First-principles data

r²SCAN+rVV10 gives the band of the antisymmetric C-H stretch of CH3 bonded to Si (6 modes per cell) at the reacting site after the step O-H* + SiMe3(NMe2) → O-SiMe3* + HNMe2 on hydroxylated monoclinic ZrO₂(1̄11) (bridging OH density 4.5 nm⁻²) (1.3 nm² cell) (remark: such values missed their lab check in r2SCAN+rVV10; the product may have lower forms) a harmonic wavenumber (intensity-weighted mean) of 3089 cm-1, an anharmonic wavenumber (Morse estimate) of 2961 cm-1 and a harmonic wavenumber with D in place of H of 2284 cm-1. scalar-relativistic CCSD(T) gives an isolated As⁰–Sr⁰ atom pair (lowest electronic state found, classical scattering by the repulsive part of the potential, by centre-of-mass energy) (remark: not checked against measurements) a momentum-transfer cross section (at 100 eV) of 4.60 Å², a momentum-transfer cross section (at 300 eV) of 2.76 Å², a momentum-transfer cross section (at 1000 eV) of 1.46 Å² and a momentum-transfer cross section (at 3000 eV) of 0.772 Å². rev-vdW-DF2 predicts that adsorbed CH₃NCH on Al-terminated θ-CuAl₂(001) (remark: this method missed its lab check) has a formation energy (against CH4(g), NH3(g) and H2(g)) of 1.55 eV. r²SCAN+rVV10//rev-vdW-DF2 predicts that CO* dissociation to C* and O* on the Al/Rh termination of RhAl(110) (remark: the same calculation in rev-vdW-DF2 missed its lab check) has an activation barrier from the adsorbed reactant of 2.88 eV and an energy of the transition state relative to the gas-phase reactant of 0.81 eV. r²SCAN+rVV10 + transition-state theory with a kT/h prefactor predicts that a (Si2Ga)≡N• dangling bond near the Si₃N₄/polar Al₀.₂₅Ga₀.₇₅N interfaces (1.1 Å into the amorphous Si3N4 from interface 1, the metal face, (0001), of Al0.25Ga0.75N against Si3N4, total charge 0, reaction: N-H + H′2 → N-H′ + HH′) (remark: one path at one site in one model; an end point may not be fully relaxed; more than one step, with one saddle converged; not checked against measurements) has a log10 of the zero-point-corrected reverse rate per second (at 125 °C) of -9.2 and a log10 of the zero-point-corrected reverse rate per second (at 400 °C) of 0.1. hybrid DFT (HSE06) predicts that the aluminum vacancy in rhombohedral LaAlO₃ (No. 167) (in its lowest form at each charge) (remark: rough, as the host's stress is far from linear; not checked against measurements) has a relaxation volume (charge -3, Fermi level at the valence band top) of 9.9 Å³, a relaxation volume (charge -3, Fermi level at the conduction band bottom) of 14.2 Å³, a slope of the formation energy with tensile biaxial strain in the (001) plane (charge -3, Fermi level at the valence band top) of -179 meV/% and a slope of the formation energy with tensile strain under uniaxial stress along [100] (charge -3, Fermi level at the valence band top) of -39 meV/%. r²SCAN+rVV10 predicts that the reaction Al* + F* + Hhfac(g) → Al(hfac)* + HF(g) at a top Al atom (originally bonded to 3 F and 3 O) on F-terminated α-Al₂O₃(0001) (10.2 F/nm²) (in a rebuilt form of the surface, 1.37 nm² cell) (remark: not checked against measurements; the starting site has a lower form; the surface has many rebuilt forms, and lower ones may exist) has a reaction energy of the ligand's uptake of -1.14 eV. scalar-relativistic PBE0 predicts that an isolated Se⁰–Pb⁰ atom pair (lowest electronic state found, relative to the separate atoms) (remark: not checked against measurements) has an interaction energy (0.35 Å apart) of 9560.5 eV, an interaction energy (0.4 Å apart) of 6608.7 eV, an interaction energy (0.45 Å apart) of 4666.7 eV, an interaction energy (0.5 Å apart) of 3324.9 eV, an interaction energy (0.6 Å apart) of 1784.7 eV and an interaction energy (0.7 Å apart) of 1036.7 eV.